crystal	space group	system	method	result
Pd<sub>9</sub>Nb<sub>2</sub>Y	P4/mmm	v<sub>Pd</sub><sup>0</sup> (site 2 of 4), 24-atom cell, from the pure elements	PET-OMat-S (machine-learned potential)	defect formation enthalpy ΔH<sub>f</sub> 2.20 eV
Mg5Zn	Pmmm	Al substituting for Zn, 1 in 12	PET-OMAD-S (machine-learned potential)	energy of substitution 0.30 eV
beta-molybdenum diboride	R-3m	-	r²SCAN-L	density of states within about 0.4 eV of the Fermi energy 0.300 states/eV per atom
B20 AlPt	-	Cu<sub>Pt</sub>, 1 in 16	DFT (r2SCAN)	density of states within about 0.4 eV of the Fermi energy 0.117 states/eV per atom
InTa<sub>4</sub>	C2/m	-	DFT (r2SCAN)	average volume per atom 18.7 Å3/atom
AuGeP2	I-42d	(110) surface, 5.9 Å film	DFT (PBEsol)	density of states within about 0.2 eV of the Fermi energy 0.620 states/eV per atom
RbSnCl<sub>3</sub> (rubidium trichlorostannate)	P2<sub>1</sub>/m	-	hybrid DFT (HSE06)	calculated E<sub>g</sub> (direct) 3.905 eV
TiZr<sub>4</sub>Hf<sub>3</sub>N<sub>8</sub>	Cm	v<sub>Zr</sub><sup>0</sup> (site 3 of 4), 48-atom cell	DFT (PBEsol)	density of states within about 0.4 eV of the Fermi energy 0.304 states/eV per atom